crystal  theory  remark  result
gas-phase reaction W2Br10 → 2 WBr5  optB88-vdW//PBE0-D3(BJ)  not checked against measurements; spin-orbit coupling is treated only roughly; a ground state's spin is unsure  ΔH_d at 298 K (dissociation) 56.7 kJ mol⁻¹
gas-phase reaction [Ti(NHMe)4]2 → 2 Ti(NHMe)4  ωB97M(2)//PBE0-D3(BJ)  not checked against measurements  enthalpy change of dissociation at 298 K 130.6 kJ mol⁻¹
the gas-phase reaction [GaH2Et]2 → 2 GaH2Et  PBE0-D3(BJ)  not checked against measurements  enthalpy change of dissociation at 298 K 112.4 kJ mol⁻¹; ΔS of reaction at T = 298 K and p = 1 bar 194 J/(mol K)
gas-phase reaction [WH5]2 → 2 WH5  ωB97M-V//PBE0-D3(BJ)  not checked against measurements; unsure, as CCSD(T) disagrees  enthalpy change of dissociation at 298 K 349.0 kJ mol⁻¹; reaction Gibbs free energy at 298 K and 1 bar 290 kJ mol⁻¹; reaction Gibbs free energy at 500 K and 1 bar 250 kJ mol⁻¹; reaction Gibbs free energy at 700 K and 1 bar 211 kJ mol⁻¹
the gas-phase reaction [HfCl4]2 → 2 HfCl4  ωB97M(2)//PBE0-D3(BJ)  not checked against measurements  enthalpy change of dissociation at 298 K 41.8 kJ mol⁻¹
gas-phase reaction Hf2I8 → 2 HfI4  r2SCAN-D4//PBE0-D3(BJ)  not checked against measurements  ΔH_d at 298 K (dissociation) 6.4 kJ mol⁻¹
gas-phase reaction Rh2Cl2(CO)4 → 2 RhCl(CO)2  rev-vdW-DF2//PBE0-D3(BJ)  not checked against measurements  ΔH_d at 298 K (dissociation) 212.5 kJ mol⁻¹
gas-phase reaction [LiBr]2 → 2 LiBr  CCSD(T)//PBE0-D3(BJ)  -  enthalpy change of dissociation at 298 K 201.6 kJ mol⁻¹
gas-phase reaction [B(iPr)3]2 → 2 B(iPr)3  PBE0-D3(BJ)  not checked against measurements; the dimer is a loose pair  enthalpy change of dissociation at 298 K 14.3 kJ mol⁻¹; ΔS of reaction at T = 298 K and p = 1 bar 148 J/(mol K)
gas-phase reaction [Y(OH)3]2 → 2 Y(OH)3  PBE0-D3(BJ)  not checked against measurements  enthalpy change of dissociation at 298 K 258.0 kJ mol⁻¹; ΔS of reaction at T = 298 K and p = 1 bar 164 J/(mol K)
gas-phase reaction [AlFCl2]2 → 2 AlFCl2  r2SCAN-D4//PBE0-D3(BJ)  -  enthalpy change of dissociation at 298 K 193.8 kJ mol⁻¹
gas-phase reaction [InH2(OEt)]2 → 2 InH2(OEt)  r2SCAN-D4//PBE0-D3(BJ)  not checked against measurements  enthalpy change of dissociation at 298 K 209.2 kJ mol⁻¹